Calculated properties

an O vacancy occupied by two H in amorphous InGaZnO4 (site average) was studied in HISS + transition-state theory with r2SCAN prefactors (remark: a learned potential made the glass; not checked against measurements), where its decimal logarithm of the per-second rate of the lowest-barrier step from two metal-bonded H to one metal-bonded H plus a hydroxyl group at 100 °C, charge 0 equals -6.6, its decimal logarithm of the per-second rate of the lowest-barrier step from two metal-bonded H to one metal-bonded H plus a hydroxyl group at 250 °C, charge 0 equals -0.9 and its decimal logarithm of the per-second rate of the lowest-barrier step from two metal-bonded H to one metal-bonded H plus a hydroxyl group at 400 °C, charge 0 equals 2.4.